formula, space group, system, theory, shortest distance between the two In atoms [Å]
Ga2Al9InP6Sb6, P1, middle pair, HSE06 hybrid DFT, 4.404